{"formula": "AlN", "sg": "F-43m", "case": "carriers: electrons", "xc": "HSE06", "remark": "or more", "minimum vertical separation between the two lowest conduction bands near the CBM (HSE06) [eV]": 3, "minimum direct CB1–CB2 splitting near the CBM (HSE06, up to 5 eV) [eV]": 5.00}
{"formula": "TlZnGaO₄", "sg": "R3m", "xc": "HSE06", "remark": "or more", "minimum vertical separation between the two lowest conduction bands near the CBM (HSE06) [eV]": 3}